zinc-blende InP, complex formed by a Be dopant on an In site and a Sn dopant on an In site (Be_In–Sn_In), defect charge 0, Cs point symmetry by RPBE at r2SCAN's lattice -> ⟨d(Be–P)⟩ (defect Be, 4 neighbors, 64-site cell, 1 k-point) 2.248 angstrom